First-principles data

MeCHO adsorbed on amorphous SiO2 with 2.1 OSiMe3 and 2.1 OH per nm², molecular adsorption, coverage 0.69 nm⁻² by r²SCAN+rVV10 (remark: distant slab atoms move, so it may depend on the cell's size; one small patch, and a learned potential made the glass; the surface is metastable, as it has a lower form; at best metastable, as a reacted form is lower in r2SCAN+rVV10) -> slab deformation energy 0.18 eV, deformation energy of the adsorbate 0.02 eV, adsorbate-surface interaction energy E<sub>int</sub> at the adsorbed geometry -0.82 eV, dispersion component of the adsorption energy from the nonlocal correlation functional -0.23 eV